Simulation summary

Crystal	Symmetry	Method	Remark	Result
PrZn2Al2	I4/mmm	r2SCAN	metallic, and in good metals electrons carry most of the heat	electronic thermal conductivity from the Wiedemann–Franz law at 300 K 57 W m⁻¹ K⁻¹; bulk modulus divided by modulus of rigidity 1.50; vl 5.32 km/s; transverse speed of sound 3.16 km/s; vm 3.50 km/s; characteristic Debye temperature Θ 389 K; glass limit of κ_lat 0.90 W m⁻¹ K⁻¹
FeMn3Si4	R3	r2SCAN	-	Mn-site Vzz -1.34 ×10²¹ V/m²; asymmetry parameter of the electric field gradient at Mn 0.31; magnitude of the Mn quadrupole coupling constant 10.7 MHz; highest nuclear quadrupole resonance frequency of manganese 3.15 MHz; Fe-site Vzz -1.90 ×10²¹ V/m²; asymmetry parameter of the electric field gradient at Fe 0.00